## the reaction BH3* → BH2* + H* on Rh(111) precovered with 2.5 Me-amd per nm², 1.57 nm² cell, Me-amd: N,N'-dimethylacetamidinate
harmonic transition-state theory on r²SCAN+rVV10//rev-vdW-DF2 results
remark: the same calculation in rev-vdW-DF2 missed its lab check on clean surfaces' barriers; the slab's lower magnetic state isn't used
log10 k_fwd (s⁻¹) at 200 °C: 12.4
log10 k_fwd (s⁻¹) at 300 °C: 12.6
log10 k_fwd (s⁻¹) at 400 °C: 12.8
log10 of the reverse rate constant in s⁻¹ at 300 °C, per site at unit coverages: 10.7

## the reaction Mo(CH2CHCH2)Cp(CO)2* → MoCp(CO)2* + CH2CHCH2* on Mo(110) precovered with 9.1 NH per nm², 1.75 nm² cell
harmonic transition-state theory on optB88-vdW//rev-vdW-DF2 results
remark: the same calculation in rev-vdW-DF2 missed its lab check on clean surfaces' barriers; the layer has a lower arrangement that the search missed; the layer rearranges into a higher form than its reference, and a lower one may exist; the barrier may be far too high, as the top wasn't joined to the reactant; no saddle, as the path falls straight to the products; may be too fast, as any rise to the separated fragments isn't counted
log10 k_fwd (s⁻¹) at 200 °C: 9.3
log10 k_fwd (s⁻¹) at 300 °C: 10.0
log10 k_fwd (s⁻¹) at 400 °C: 10.4
log10 γ (reaction probability per gas-phase collision with the surface, no blocking by the layer, 300 °C): 0.0

## the reaction Ir(MeCp)(chd)* → Ir(MeCp)* + chd* on Ir(211) precovered with 5.5 H per nm², 1.82 nm² cell, chd: 1,3-cyclohexadiene
harmonic transition-state theory on rev-vdW-DF2 results
remark: this method missed its lab check on clean surfaces' barriers; an adsorbate's ring lies on the surface, and has nearly left its metal; may be too fast, as any rise to the separated fragments isn't counted
log10 k_fwd (s⁻¹) at 200 °C: 9.3
log10 k_fwd (s⁻¹) at 300 °C: 10.0
log10 k_fwd (s⁻¹) at 400 °C: 10.4

## reaction Ru(C2H5)Cp(CO)2* → Ru(C2H5)(CO)2* + (Cp)* on Ru(0001) precovered with 10.1 H per nm², 1.59 nm² cell
harmonic transition-state theory on r²SCAN+rVV10//rev-vdW-DF2 results
remark: the same calculation in rev-vdW-DF2 missed its lab check on clean surfaces' barriers; the barrier may be too high, as the path starts above the reactants' lowest state; the search may have missed a lower arrangement of the layer; DFT didn't follow the whole path; may be too fast, as any rise to the separated fragments isn't counted
log10 k_fwd (s⁻¹) at 200 °C: -2.2
log10 k_fwd (s⁻¹) at 300 °C: 0.4
log10 k_fwd (s⁻¹) at 400 °C: 2.2
log10 γ (reaction probability per gas-phase collision with the surface, no blocking by the layer, 300 °C): 0.0